DFT results

Cu4O4Zr (#14) / r²SCAN / volume: 13.0 Å³/atom
Ni3S4Zn (#31) / r²SCAN+rVV10 / volume: 15.2 Å³/atom
LaO5RuSi (#2) / r²SCAN / volume: 12.3 Å³/atom
Hf3Te5 (C2/m) / r²SCAN+rVV10 / volume: 28.9 Å³/atom
AlMn3V2 (#164) / LDA / volume: 11.3 Å³/atom
Al2O5Ru (#15) / r²SCAN / volume: 9.5 Å³/atom
Mn3Ta2Zr2 (#191) / r²SCAN / volume: 17.3 Å³/atom
La2Sc3Ni5 (Pmm2) / r²SCAN / volume: 18.3 Å³/atom
BaCuScTe3 (#63) / r²SCAN+rVV10 / volume: 29.0 Å³/atom
Ag3ZnFe3F14 (R-3m) / r²SCAN / volume: 13.8 Å³/atom
Ti2TaMn3Ge3 (Amm2) / GGA-PBEsol / volume: 13.6 Å³/atom
Co2CsO4 (#82) / r²SCAN+U / volume: 19.5 Å³/atom
BBeTa (#109) / r²SCAN / volume: 9.9 Å³/atom
LaNbO3 (#29) / r²SCAN / volume: 14.2 Å³/atom
Ni7O8 (#225) / r²SCAN+U / volume: 9.5 Å³/atom
BaSi2Zr4 (#2) / r²SCAN / volume: 26.1 Å³/atom
Mn2GeWO6 (R3) / r²SCAN+U / volume: 10.7 Å³/atom
LiS3Zr2 (#150) / r²SCAN / volume: 17.5 Å³/atom
MoSe5Sn (#29) / r²SCAN+rVV10 / volume: 24.7 Å³/atom
Au3F4IrO (#1) / r²SCAN+rVV10 / volume: 13.9 Å³/atom
CuF2LiNaO (#1) / r²SCAN / volume: 10.8 Å³/atom
O4SnSr3 (#160) / r²SCAN / volume: 17.2 Å³/atom
MoSr3Te5 (#2) / r²SCAN / volume: 34.5 Å³/atom
CdMgO3Zn (#129) / r²SCAN / volume: 10.9 Å³/atom